Crystal, Space group, Method, Cell volume per atom [Å³/atom]
lithium niobium vanadium oxide LiNb₂VO₈, Pmmn, PBE+U, 13